Simulation summary

Ba2PbGeF12 in C2/m, no. 12, -4.5% uniaxial strain along [010] | PET-MAD-S 1.6 (machine-learned potential) | strain energy Es 5.699 meV atom⁻¹ | uniaxial stress σ (positive in tension) -2.487 GPa
Mg10TlGa in C2, no. 5, -3% biaxial strain in the (001) plane | DFT (PBE) (remark: doubtful) | strain energy Es 7.687 meV atom⁻¹
Mn3CoNi4 in Cmmm, no. 65, +1.6% biaxial strain in the (001) plane | PET-OMat-S (machine-learned potential) | strain energy Es 5.306 meV atom⁻¹ | avg. in-plane stress (+ = tension) 4.456 GPa
wurtzite SiGe in P63mc, +1% uniaxial strain along [1-100] | Tersoff (force field) | strain energy Es 0.967 meV atom⁻¹ | uniaxial stress σ (positive in tension) 1.451 GPa